Crystal & Space group & Method & Remark & Debye temperature from elastic constants [K] & experimental value \\
\hline
Ti$_2$Co$_5$Cu & No. 139 & MACE-MPA-0 (machine-learned potential) & - & 488.8 & - \\
BaSrZrTiO$_6$ & No. 216 & rigid-ion Morse (force field) & - & 556.8 & - \\
Nb$_3$GaN & No. 63 & PET-OMat-S (machine-learned potential) & - & 424.5 & - \\
ZnGeP$_2$ & No. 5 & DFT (r2SCAN) & - & 442.3 & ZnGeP2 (tetragonal, I-42d): Debye temperature 428 K (single crystal) \\
Ag2NiAu & Cmmm & DFT (r2SCAN) & - & 231.6 & - \\
Sr$_2$NiCu & No. 160 & DFT (PBEsol) & - & 178.2 & - \\
W$_5$Al$_6$ & No. 65 & EAM (force field) & - & 274.6 & - \\
BaCaCuN & Cmcm & DFT (PBEsol) & - & 271.8 & - \\
MgPdO$_3$ & No. 148 & DFT (PBEsol) & - & 552.9 & - \\
Zn$_3$NiO$_4$ & No. 65 & hybrid DFT (HSE06) & not the ground state & 539.4 & - \\
RhPdGa & No. 107 & DFT (PBEsol) & - & 355.6 & - \\
W$_2$Al & No. 164 & DFT (PBEsol) & - & 354.9 & - \\
HfZrN2 & C2/m & DFT (PBEsol) & - & 580.8 & - \\
NaZn$_2$InS$_4$ & No. 8 & DFT (PBEsol) & - & 235.3 & - \\
Sc$_3$C & No. 71 & hybrid DFT (HSE06) & - & 490.7 & - \\
ZnIn2SnN4 & Pmm2 & MACE-MPA-0 (machine-learned potential) & - & 382.0 & - \\